[r2SCAN] MgTe in F-43m, -3% biaxial strain in the (111) plane, other dimensions held: strain energy = 17.19 meV/atom, average in-plane stress (tensile positive) = -2.935 GPa
[PBEsol] InAl2As2Sb in P3m1: average volume per atom = 26.6 Å^3/atom